First-principles data

Task: estimate the DFT-r2SCAN result for MnFeGa intermetallic (space group No. 62).
Answer: net moment 1.92 μB per atom

Task: estimate the MS-PBEl result for MoP2 (molybdenum diphosphide) (space group No. 191) (remark: doubtful).
Answer: mean Fermi velocity 5.786 10⁵ m/s

Task: estimate the DFT-r2SCAN result for FeZnRbCsH6 (space group No. 156) (remark: doubtful).
Answer: hole mass (harmonic mean over directions) 8.584 m_e

Q: What does DFT-PBEsol give for corundum-type Ta2Mg4O9 ((11-20) biaxial strain, ε_∥ = +2%, ε_⊥ = 0) (remark: doubtful)?
A: The hole mass (harmonic mean over directions) is 1.254 m_e.

Task: estimate the WC result for PdAuCu3In (space group P3m1) (remark: doubtful: it includes the strain energy of another functional's geometry).
Answer: energy of formation -0.12 eV per atom

Q: What does r2SCAN+D3(BJ) give for C2F6Br5SeTa (space group Cmc21)?
A: The density is 3.748 g/cm³, the mean distance to the nearest neighbour is 1.822 Å, the lattice constant a is 8.505 Å, the lattice constant b is 14.14 Å, the lattice constant c is 11.76 Å and the mean distance from the F site to its first shell of neighbours is 1.326 Å.

Task: estimate the PET-OMat-S (machine-learned potential) result for Hf2NbTl intermetallic (space group No. 63).
Answer: bulk modulus 111 GPa

Task: estimate the DFT-PBEsol result for NaLiNb2Te4 (sodium lithium niobium telluride) (space group No. 164) (at the lattice parameters of NaLiNb2Se4).
Answer: shear modulus (Hill average) 66.04 GPa, Young's modulus (Hill average) 170.7 GPa, elastic constant C11 208.0 GPa, elastic constant C12 84.34 GPa and elastic constant C13 114.3 GPa

Q: What does DFT-r2SCAN give for CsMoBr6 (cesium molybdenum bromide) (space group No. 166)?
A: The net moment is 0.12 μB per atom.

Task: estimate the DFT-r2SCAN result for Ca2MgO3 (space group Immm).
Answer: lattice constant a 3.237 Å, lattice constant b 4.675 Å, lattice constant c 9.793 Å, density 3.417 g/cm³ and mean distance to the nearest neighbour 2.243 Å

Task: estimate the BEEF-vdW result for Ta3WSi2C6 (space group P3m1).
Answer: volume 12.8 Å³ per atom

Task: estimate the DFT-PBEsol result for Hf4CN (space group No. 65).
Answer: volume 15.5 Å³ per atom